Computed values

## cubic CdNi₄Th (F4̄3m, #216)
DFT-r2SCAN results
E_f: -0.32 eV atom⁻¹

## monoclinic WTlOCl₄ (C2/m, #12)
r²SCAN+U+rVV10 results
E_f: -1.34 eV atom⁻¹

## SrMnPoO6 (P312)
DFT-r2SCAN results
E_f: -1.79 eV atom⁻¹

## orthorhombic YP₃O₉ (C222₁, #20)
DFT-r2SCAN results
E_f: -2.72 eV atom⁻¹